Ge4S2SeTe [Cm], at 2 GPa | DFT-PBEsol | longest S–X distance (X = first-shell neighbor): 2.566 Å | volumetric change: -3.834 %
rhombohedral MgLa$_{2}$GeO$_{6}$ [R$\bar{3}$], P = 20 GPa | G0W0+BSE | n at 589 nm including e–h interaction: 2.088
orthorhombic NbMo$_{5}$ [Cmmm] | DFT-PBEsol (remark: without LO-TO splitting) | highest optical phonon frequency at Γ: 272 cm⁻¹
orthorhombic ordered Cd$_{0.4}$Hg$_{0.6}$S$_{0.6}$Se$_{0.4}$ [Imm2] | PET-OMat-S (machine-learned potential) | Voigt–Reuss–Hill shear modulus: 15.81 GPa | modulus of elasticity (Hill average): 42.67 GPa | ν$_{H}$: 0.349 | longitudinal sound speed in the polycrystalline material: 3.271 km/s | polycrystalline transverse sound velocity: 1.574 km/s | Debye temperature (elastic): 173.2 K
TiSe3 [P21/m], +1.2% shear strain between [010] and [100] | r²SCAN+D3(BJ) | strain-induced change in total energy: 0.260 meV/atom | σ$_{shear}$: 0.314 GPa
rhombohedral Ba$_{2}$NiCu [R3m], same cell size and shape as Ba$_{2}$PtCu | DFT-r2SCAN | average nearest-neighbour interatomic distance: 2.932 Å | avg. NN distance at the Ni site (3 neighbors): 2.599 Å
rhombohedral ordered Ga$_{0.5}$Al$_{0.5}$N [R$\bar{3}$m], P = 16 GPa | DFT-PBEsol | V/N: 8.4 Å^3/atom
orthorhombic InSnF$_{5}$ [Immm], under biaxial strain of +1.5% in the (001) plane, other dimensions fixed | AM05 | strain-induced change in total energy: 2.784 meV/atom | avg. in-plane stress (+ = tension): 1.376 GPa
K2SrTa2O7 [I4/mmm], at 12 GPa | AK13 | average ε$_{∞}$: 3.781 | zero-frequency electronic refractive index (directional average): 1.944 | optical anisotropy Δn (n$_{e}$ − n$_{o}$): -0.094
cubic In$_{3}$BN$_{4}$ [P$\bar{4}$3m], P = 6 GPa | vdW-DF3-opt2 | V/N: 12.1 Å^3/atom
trigonal CsScGeBr$_{6}$ [P312], shear strain of +4.5% between the [11$\bar{2}$0] and [0001] directions | DFT-r2SCAN (remark: without LO-TO splitting) | highest optical phonon frequency at Γ: 254 cm⁻¹
tetragonal Sc$_{4}$P$_{3}$Se [I4/mmm] | GAM | formation energy per atom: -0.99 eV atom⁻¹
rhombohedral Ti$_{2}$PtAl$_{3}$ [R$\bar{3}$m] | DFT-HSE06 | V/N: 15.5 Å^3/atom
orthorhombic CaLaCu$_{4}$ [Imm2] | DFT-r2SCAN | calculated density: 6.284 g/cm³ | average nearest-neighbour interatomic distance: 2.675 Å | unit-cell edge length a: 4.358 Å | b-axis length: 7.146 Å | c: 7.350 Å | avg. NN distance at the Cu site (10 neighbors): 2.894 Å
Sn2GePb5 [Cmm2] | r²SCAN+SOC | electronic density of states near the Fermi level (within about 0.2 eV): 0.151 states/eV per atom
Mg4TaNbN6 [Cm], at 5 GPa | DFT-PBEsol | static ε$_{r}$: 31.2
Y4PAsBiSb [P2/m] | DFT-PBEsol (remark: without LO-TO splitting) | highest optical phonon frequency at Γ: 259 cm⁻¹
orthorhombic Al$_{2}$NP [Pmn2$_{1}$] | MS-B86bl (remark: doubtful) | direction-averaged hole mass m$_{h}$ (harmonic mean): 0.406 m₀
monoclinic Cu$_{2}$ZnSnS$_{2}$Se$_{2}$ [C2] | ωB97X | V/N: 22.0 Å^3/atom
monoclinic CaPbCdO$_{2}$Br$_{2}$ [Cm] | DFT-r2SCAN | V/N: 22.1 Å^3/atom
hexagonal W$_{5}$VN$_{6}$ [P$\bar{6}$m2] | DFT-PBEsol | electronic density of states near the Fermi level (within about 0.4 eV): 0.486 states/eV per atom | Voigt–Reuss–Hill shear modulus: 193.0 GPa | modulus of elasticity (Hill average): 498.1 GPa | single-crystal elastic constant C11: 686.3 GPa | single-crystal elastic constant C12: 197.7 GPa | single-crystal elastic constant C13: 259.5 GPa
B3PAsSb [Cm], +0.8% uniaxial strain along [100] | DFT-r2SCAN (remark: without LO-TO splitting) | highest optical phonon frequency at Γ: 752 cm⁻¹
In5Ga2P7 [I-4m2] | DFT-PBEsol | Debye temperature (elastic): 322.8 K
TaMo2N [C2/m] | PBEsol+DMFT | max. long-lived d moment (PM state): 0.000 Bohr magnetons | largest equal-time local magnetic moment of any d shell: 1.737 Bohr magnetons | quasiparticle mass enhancement: 1.087